First-principles data

| compound | space group | system | theory | typical nearest-neighbour W–W separation [angstrom] | typical nearest-neighbor distance from W to Sc [angstrom] | typical nearest-neighbor distance from W to Al [angstrom] | typical nearest-neighbour Sc–Sc separation [angstrom] | typical nearest-neighbor distance from Sc to Al [angstrom] | typical nearest-neighbour Al–Al separation [angstrom] |
|---|---|---|---|---|---|---|---|---|---|
| Al3Sc | Pm-3m | randomly placed W atoms on Al sites, 2.9 per 100 lattice sites, or 4% of the Al sites | GGA-PBEsol | 5.10 | 2.88 | 2.77 | 4.05 | 2.86 | 2.86 |